C8 Lu1 [P6/mmm] was studied in MACE-MPA-0 (machine-learned potential) (remark: without LO-TO splitting), where its top zone-centre optical mode equals 1274 1/cm.

Within HSE12s, B2 Ir1 Rh1 Sr1 [I-4m2] (remark: without LO-TO splitting) is found to have a top zone-centre optical mode of 575 1/cm.

Within r2SCAN, Cd1 Mg1 Pd3 Si1 [R3m] (-0.8% uniaxial strain along [1-100]) (remark: without LO-TO splitting) is found to have a top zone-centre optical mode of 354 1/cm.

Within SOGGA11, Ag1 Cu1 Se4 Si1 Zn1 [I-4] (remark: without LO-TO splitting) is found to have a top zone-centre optical mode of 402 1/cm.

Zr6Ti4AgAu [I4/mmm] was studied in EAM (force field) (remark: without LO-TO splitting), where its top zone-centre optical mode equals 243 1/cm.

Within PET-MAD-S 1.6 (machine-learned potential), In2Te [R-3m] (remark: without LO-TO splitting) is found to have a top zone-centre optical mode of 115 1/cm.

Within r2SCAN, Ag1 Ni3 [Pm-3m] (remark: without LO-TO splitting) is found to have a top zone-centre optical mode of 263 1/cm.

Within SOGGA, Ba3 Mg1 O1 [Pm-3m] (+1% biaxial strain in the (001) plane) (remark: without LO-TO splitting) is found to have a top zone-centre optical mode of 143 1/cm.

Within PET-MAD-S 1.6+D3(BJ) (machine-learned potential), Cd2 Mg1 S2 Se1 [Imm2] (remark: without LO-TO splitting) is found to have a top zone-centre optical mode of 344 1/cm.

Within r2SCAN+D3(BJ)-ATM, Ba2 Bi1 K2 Sb1 [P-4m2] (remark: without LO-TO splitting) is found to have a top zone-centre optical mode of 130 1/cm.

Within SevenNet-0+D3(BJ) (machine-learned potential), Ir1 Se1 Sn1 [P21/c] (remark: without LO-TO splitting) is found to have a top zone-centre optical mode of 238 1/cm.

Pt3S2Se2Te2 [P3m1] was studied in r2SCAN+D3(BJ) (remark: without LO-TO splitting), where its top zone-centre optical mode equals 295 1/cm.

CaAg2GeS4 [I222] (+1.5% uniaxial strain along [100], other dimensions held) was studied in HSE06 (remark: without LO-TO splitting), where its top zone-centre optical mode equals 389 1/cm.

Ag5 Ge1 In1 [P4/mmm] was studied in PBEsol (remark: without LO-TO splitting), where its top zone-centre optical mode equals 196 1/cm.

Within vdW-DF-cx, 1T-niobium diselenide (-0.75% uniaxial strain along [1-100]) (remark: without LO-TO splitting) is found to have a top zone-centre optical mode of 305 1/cm.

B2 NiMn [Pm-3m] was studied in MEAM (force field) (remark: without LO-TO splitting), where its top zone-centre optical mode equals 311 1/cm.